compound & space group & case & functional & avg. NN distance rNN [Å] & separation of the film's two opposite outermost atomic planes [Å] & minimum atomic pair distance r_min [Å] \\
\hline
Rh₃BSn(100) surface & P4/mbm, no. 127 & 11.4 Å film & r2SCAN meta-GGA & 2.161 & 10.43 & 1.920 \\
Mg₆CuZn(100) surface & I4/mmm, no. 139 & 4.4 Å film & r2SCAN meta-GGA & 2.775 & 2.561 & 2.596 \\